Computed values

HSE06 predicts that Y3BiO6 in R-3 (remark: doubtful: it includes the strain energy of another functional's geometry) has an enthalpy of formation of -3.06 eV/atom. r2SCAN+D3(BJ) predicts that Bi4SeSTe4 in Pm has a hole eff. mass (directional harmonic avg.) of 0.304 m_0.